First-principles data

Calculations on Si-Si bond oxidation by HOCl in water (silicon cluster model Si(SiH3)(OH)2-SiH3) (concerted oxidation with 3 additional explicit waters, etchant concentration 1 mol L⁻¹) with LC-ωPBE-D3(BJ)/SMD//B3LYP-D4 (remark: this method missed its lab check) yield a Gibbs free energy of the reactant complex relative to the separated reactants at 25 °C of 21.7 kJ/mol, a Gibbs energy of the transition state relative to the separated reactants (2 Si-O bonds form, Si-Si breaks, O-Cl breaks and 2 H transfers, 25 °C) of 76.4 kJ/mol and a G(product complex) − G(separated reactants) at 25 °C of -455.7 kJ/mol.
With LAK on r2SCAN geometries, we obtain for an O atom (bonded to 2 In and 1 Ga; to 2 In and 2 Ga without the defect; 3.29 Å from the defect) at interstitial H (charge -1; as a hydroxyl; nearest metals Ga at 2.4 Å, In at 2.7 Å, In at 2.8 Å, Ga at 2.8 Å and In at 3.0 Å) in a-In-Ga-O (cation ratio In:Ga = 2:1) (remark: such values missed their lab check; a learned potential made the glass; it may ionize in a larger cell; metals trap two of the electrons, and in HSE06 such forms are almost never as stable as charge +1) an oxygen-17 quadrupolar coupling C_Q of 5.79 MHz.
With optB88-vdW//rev-vdW-DF2, we obtain for SiH2I adsorbed on Ni-terminated δ-Ni2Si(100) (axes b < a < c) precovered with 5.7 Cl per nm² (1.05 nm² cell) (remark: the same calculation in rev-vdW-DF2 missed its lab check on clean surfaces; a pose with a barely broken bond is lower; an adsorbed state may be short-lived) a ΔE_ads relative to the clean surface (positive = weaker adsorption) of 0.35 eV.
Calculations on V_N with F added near the fully strained Al0.25Ga0.75N/GaN(0001) interface (1.6 Å into the Al0.25Ga0.75N from interface 2, the N face, (000-1), of GaN against Al0.25Ga0.75N) with r2SCAN (remark: one site in one model; shallow levels aren't counted) yield a most stable defect charge state with the Fermi energy at the valence-band maximum of GaN of 2 e and an equilibrium charge state with EF at the conduction band edge of GaN of 0.00 e.
Calculations on Pd_4 cluster on clean Si-Co-Si-trilayer-terminated CoSi2(111) (lowest-energy structure found, unreacted with the surface) with RPBE (remark: the same calculation in r2SCAN+rVV10 missed its lab check; this method wrongly makes the bulk metal magnetic) yield an E/atom above the bulk metal of -0.68 eV.
With HSE06, we obtain for a silicon vacancy (V_Si) in the vicinity of the Si(001)-Al2O3 interface (in Si, d = 4.6 Å from interface 1 (top Si(001) face/Al2O3), site CN = 4 (Si)) (remark: one site in one model; a metastable level; the defect moves or rebonds away from this site; a nearby site is lower; a lower state of another sort isn't counted; includes a wider rearrangement of the stack; not converged with the cell's size; this method missed its lab check; includes rebonding) a vertical charge transition level above the Si VBM (charge -1 → -2) of 1.46 eV, a vertical charge transition level above the Si VBM (charge -2 → -1) of 0.86 eV and a configuration-coordinate difference ΔQ between the -1 and -2 charge states of 17.4 amu^½ Å.
Calculations on Ge on Al's site next to Y on Al's site in α-Al2O3 in R-3c (charge 0, spin 1/2, about C3 symmetry, nucleus: Al with 6 O at 1.84 to 1.99 Å, 3.49 Å from the atom with the most spin, mean of 3 alike) with r2SCAN on HSE06 geometries (remark: this charge is never the stable one; the isotropic part lacks core polarization) yield an isotropic component of the aluminum-27 hyperfine interaction of 4.49 MHz and an axial part b of the aluminum-27 hyperfine interaction (A∥ = A_iso + 2b) of 0.73 MHz.
Calculations on the overall Ru(s) deposition reaction from RuCl4(g) and 2 H2O(g), releasing O2(g) and 4 HCl(g) with ωB97M-V with measured sublimation enthalpies (remark: this method missed its lab check) yield a change in enthalpy on reaction, ΔH, at 298 K of 1.95 eV.